Computed values

Q: What does DFT-HSE06 give for rhombohedral Bi4In4HgSe (R3m)?
A: The calculated E_gap is 0.00 eV.

Q: What does rVV10 give for tetragonal GaTiSc2C (P4/mmm) (remark: doubtful: it includes the strain energy of another functional's geometry)?
A: The enthalpy of formation is -0.62 eV atom⁻¹.

Task: estimate the DFT-r2SCAN result for ScCu4In (F-43m).
Answer: unit cell dimension a 7.014 Å, density ρ 7.968 g/cc, ⟨dNN⟩ 2.621 Å, distance from indium to the closest atom in its first coordination shell 2.908 Å and longest In bond length in the first coordination shell 3.037 Å

Task: estimate the SCAN+rVV10 result for tetragonal BiNbHf2 (P4/mmm).
Answer: enthalpy of formation -0.21 eV atom⁻¹

Q: What does DFT-r2SCAN give for rhombohedral ordered HgS0.25Se0.75 (R3m) (using the Cd4SSe3 cell parameters)?
A: The ⟨dNN⟩ is 2.613 Å and the ⟨d⟩ from the Hg site to its 4 NNs is 2.629 Å.

Task: estimate the DFT-r2SCAN result for monoclinic TiSrF5 (C2/c) (remark: doubtful).
Answer: effective mass of electrons 5.14 m₀

Q: What does SevenNet-0 (machine-learned potential) give for tetragonal HgPb6Se7 (I4/mmm)?
A: The G_VRH is 18.92 GPa, the isotropic Young's modulus in the Voigt–Reuss–Hill (VRH) scheme is 48.83 GPa, the c11 is 61.30 GPa, the c12 is 39.98 GPa, the c13 is 13.67 GPa and the c33 is 92.06 GPa.

Q: What does PET-OMAD-S (machine-learned potential) give for SrRh2GeAs (Fmm2)?
A: The highest Γ-point phonon frequency of the simulation cell is 243.9 cm-1.